Computed values

cubic Al in Fm-3m, (310) cleavage, cut between atomic planes 0.63 Å apart by r²SCAN -> traction at a rigid opening displacement of 0.15 Å 7.70 GPa, traction at a rigid opening displacement of 0.3 Å 12.2 GPa, traction at a rigid opening displacement of 0.45 Å 14.5 GPa, traction at a rigid opening displacement of 0.6 Å 15.1 GPa, traction at a rigid opening displacement of 0.8 Å 14.0 GPa, traction at a rigid opening displacement of 1.05 Å 11.2 GPa
Co in P63/mmc, cleavage through a sheet of Mo on Co sites in the (0001) plane, 4.78 Mo per nm² or 1 per 4 primitive cells of the plane, neutral cell, cut between atomic planes 1.98 Å apart by PBEsol -> traction at a rigid opening displacement of 0.25 Å 28.6 GPa, traction at a rigid opening displacement of 0.45 Å 35.9 GPa, traction at a rigid opening displacement of 0.55 Å 36.7 GPa, traction at a rigid opening displacement of 0.65 Å 36.1 GPa, traction at a rigid opening displacement of 0.9 Å 31.5 GPa, traction at a rigid opening displacement of 1.4 Å 19.2 GPa
Cu in Fm-3m, cleavage on the (311) plane, cut between atomic planes 1.08 Å apart by r²SCAN -> traction at a rigid opening displacement of 1.4 Å 14.3 GPa, traction at a rigid opening displacement of 1.9 Å 8.60 GPa, traction at a rigid opening displacement of 2.6 Å 3.98 GPa, traction at a rigid opening displacement of 3.6 Å 1.17 GPa